According to HSE06 at r2SCAN's lattice, a Be-on-Si substitution in 4H-carborundum (4H polytype, charge -2, C3v symmetry, local vibrational mode: the highest of 3, mostly of atoms other than the defect's Be, in a phonon gap) (remark: its lab check passed, but had no case like this) has a harmonic vibrational wavenumber of 702 cm⁻¹.
According to PBE0-D3(BJ)//ωB97X-D3(BJ), the gas-phase dissociative electron attachment e⁻ + SeMe(NiPr2) → Se(NiPr2) + CH3⁻ (remark: not checked against measurements) has a thermochemical reaction threshold ΔE(0 K) of 2.15 eV.